With r²SCAN, we obtain for CaCrCl6 (R-3) a density of states within about 0.2 eV of the Fermi level of 0.544 states/eV per atom, a spin polarisation near the Fermi level of 98.48 %, a shear modulus (Hill average) of 13.11 GPa, a Young's modulus (Hill average) of 33.78 GPa, an elastic constant C11 of 43.84 GPa and an elastic constant C12 of 14.51 GPa.
Calculations on Ca1 Co1 Ni1 Sn2 (I-4m2) with PBEsol yield a density of 6.656 g/cm³, a mean distance to the nearest neighbour of 2.653 Å, a lattice constant a of 4.249 Å, a lattice constant c of 10.92 Å and a mean distance from the Sn site to its 5 nearest neighbours of 2.564 Å.
Calculations on O4 Ru1 (C2/c) (pressure: 3 GPa) with HSE06+D3 yield a calculated band gap of 3.64 eV.
Calculations on Bi1 O6 Sb1 Sr2 (R-3) with rSCAN yield a hole mass (harmonic mean over directions) of 1.049 m_e.
Calculations on GeIn2S4 (C2/m) with MS2 yield a calculated band gap of 0.79 eV.
Calculations on Au2 Ba1 Si1 (R3m) with MACE-MPA-0 (machine-learned potential) yield a formation energy of -0.41 eV/atom.
Calculations on ordered Mg0.25Hg0.75Se0.25Te0.75 (P3m1) with PBEsol yield a density of 6.861 g/cm³, a mean distance to the nearest neighbour of 2.751 Å, a lattice constant a of 4.532 Å, a lattice constant c of 14.80 Å and a mean distance from the Hg site to its 4 nearest neighbours of 2.775 Å.
Calculations on Cu1 Ga1 Y1 (C2/m) (lattice parameters set to YAgGa values) with PBEsol yield a density of states within about 0.2 eV of the Fermi level of 0.554 states/eV per atom, a shear modulus (Hill average) of 36.48 GPa, a Young's modulus (Hill average) of 89.35 GPa, a Poisson's ratio (Hill average) of 0.225, a longitudinal speed of sound in a polycrystal of 4.126 km/s and a transverse speed of sound in a polycrystal of 2.458 km/s.
Calculations on Fe1 Mn2 Ni2 Pt1 (P4mm) with mBEEF yield a calculated band gap of 0.00 eV.
Calculations on ordered Sn0.5Ge0.5Sc2Se4 (R3m) with MACE-MPA-0 (machine-learned potential) yield a volume of 27.0 Å³/atom.
With LDA, we obtain for C3H5NSe2 (P-1) (on the lattice of C3H5NS2) a calculated smallest direct gap of 1.922 eV.
With LDA, we obtain for Bi1 Ca1 Sb1 Zn1 (I4/mmm) a volume of 24.7 Å³/atom.
Calculations on Ba2 P2 Sn1 (Immm) with RPA@r2SCAN yield a formation energy of -0.89 eV/atom.
With SevenNet-l3i5 (machine-learned potential), we obtain for Co4 Ge4 Hf3 (Immm) a volume of 14.9 Å³/atom.
Calculations on Sr3MgFe2O9 (P-3m1) (-4.5% biaxial strain in the (0001) plane) with MACE-MPA-0 (machine-learned potential) yield an energy relative to the unstrained cell of 39.23 meV/atom and a mean in-plane stress, positive in tension of -12.20 GPa.
Calculations on B1 Fe6 Hf2 (Fm-3m) with PBEsol yield a density of states within about 0.2 eV of the Fermi level of 1.352 states/eV per atom, a spin polarisation near the Fermi level of -44.64 % and a largest spin moment on one atom of 0.871 μB.